Simulation summary

monoclinic Ca$_2$AgBiSe$_4$ (P2/m, #10), neutral point defect V$_{\mathrm{Bi}}$, 32-atom supercell, elemental reference states by SCAN+rVV10 (remark: doubtful: it includes the strain energy of another functional's geometry) -> formation energy E$_f$ 2.9 eV